DFT results

## cluster of 5 Rh atoms on Ti(0001), lowest-energy isomer identified, without surface reaction
r2SCAN+rVV10 results
remark: this method missed its lab check; a larger cell may hold a lower, longer shape; the slab's magnetism may be an artefact
energy per atom to break the cluster up completely into isolated adatoms on the surface: 0.25 eV
energy to remove one atom from the cluster as an isolated adatom: 0.28 eV
energy per metal atom referenced to the bulk phase of the metal: -0.77 eV
E_b = (E_slab + n E_atom − E_cluster/slab)/n: 6.56 eV
energy cost of dividing into two surface-bound clusters with 3 and 2 atoms: 0.28 eV

## bond cleavage in isolated BH(OH)⁻ giving BH⁻ + OH
ωB97M-V//ωB97X-D3(BJ) results
remark: not checked against measurements
dissociation energy (T = 0 K): 5.52 eV

## the reaction AlH3F* + RuF4* → RuHF4* + AlH2F* on Al-terminated RuAl(100)
r2SCAN+rVV10//rev-vdW-DF2 results
remark: this method puts whole depositions too far uphill
reaction energy E_rxn, non-interacting separate adsorbates: 0.94 eV

## ordered PbZr0.5Ti0.5O3 (space group R3m), In-on-Pb substitution, 3a site, CN = 9 (O), d_avg = 2.77 Å
HSE06 hybrid DFT results
remark: the host's gap is unsure; not checked against measurements
E(+1/-1) - E_VBM: 2.15 eV
E_CBM - E(+1/-1): 1.78 eV